DFT results

epsilon-Ti2N (P42/mnm), neutral N vacancy, 24-atom cell, Ti-rich | SevenNet-l3i5 (machine-learned potential) | defect formation energy 0.58 eV
ordered Hf₀.₅Ti₀.₅Ga₂ (I4̄m2), neutral point defect Vac_Hf, 24-atom supercell, referenced to the pure elements | DFT-PBEsol | defect formation energy 2.15 eV
MoN (P63/mmc), neutral Mo vacancy (site 1 of 2), 32-atom cell, Mo-rich | DFT-PBEsol | defect formation energy 1.48 eV
C1 N3 Zr4 (C2/m), neutral point defect Nᵢ, 32-atom supercell, referenced to the pure elements | DFT-r2SCAN | defect formation energy 2.05 eV
2H-WSe₂, neutral point defect Vac_Se, supercell size: 24 atoms, chemical potential limit: W-rich | rev-vdW-DF2 | defect formation energy 2.27 eV
Cu2 Sb2 Sr1 (P4/nmm), neutral point defect Srᵢ, 30-atom supercell, referenced to the pure elements | PET-MAD-S 1.6 (machine-learned potential) | defect formation energy 2.32 eV
Al3 Co3 Ta1 Ti1 (P4̄m2), neutral point defect Ti_Ta, 32-atom supercell, referenced to the pure elements | DFT (LDA) (remark: doubtful: it includes the strain energy of another functional's geometry) | defect formation energy -0.72 eV
B1 YAs, neutral point defect Liᵢ, supercell size: 32 atoms, chemical potential limit: Y-rich | WC (remark: doubtful: it includes the strain energy of another functional's geometry) | defect formation energy 0.55 eV
WMoS2Te2 (P-6m2), neutral Mo vacancy, 24-atom cell, from the pure elements | DFT (LDA) (remark: doubtful: it includes the strain energy of another functional's geometry) | defect formation energy 2.75 eV
gahnite (ZnAl₂O₄), neutral point defect Liᵢ, 28-atom supercell, referenced to the pure elements | DFT-PBEsol (remark: doubtful: it includes the strain energy of another functional's geometry) | defect formation energy 3.22 eV
ordered In₀.₅Al₀.₅As₀.₂₅Sb₀.₇₅ (Pm), neutral point defect Vac_Al (site 1 of 4), 32-atom supercell, referenced to the pure elements | DFT-PBE (remark: doubtful) | defect formation energy 2.15 eV
K1 Nb1 O3 (Pm), neutral point defect Vac_O (6-fold site), 30-atom supercell, referenced to the pure elements | DFT (LDA) (remark: doubtful: it includes the strain energy of another functional's geometry) | defect formation energy 4.87 eV
ordered Ge₁.₅Si₁.₅N₄ (R3̄m), neutral point defect Si_Ge, 28-atom supercell, referenced to the pure elements | PET-MAD-S 1.6+D3(BJ) (machine-learned potential) | defect formation energy -2.64 eV
As3 B2 Ga1 (P3m1), neutral point defect Fᵢ, 36-atom supercell, referenced to the pure elements | PET-MAD-S 1.6 (machine-learned potential) | defect formation energy -2.00 eV
ordered CdTe₀.₇₅Se₀.₂₅ (R3m), neutral point defect Vac_Cd (site 2 of 2), 32-atom supercell at -3% equibiaxial strain parallel to (111), pure elements as reservoirs | PW91 (remark: doubtful: it includes the strain energy of another functional's geometry) | defect formation energy 1.02 eV
Al1 As3 Ga1 In1 (P1), neutral point defect In_Ga (site 2 of 2), 24-atom supercell, referenced to the pure elements | revPBE (remark: doubtful: it includes the strain energy of another functional's geometry) | defect formation energy 0.37 eV